First-principles data

When the tin-magnesium pair (Sn_Hf–Mg_Hf) in monoclinic hafnia (charge 0) is calculated with r²SCAN, the Bader charge on a single Hf atom at 4.4 Å from the defect centre is 2.65 e and the Bader charge on a single Hf atom at 4.5 Å from the defect centre is 2.63 e.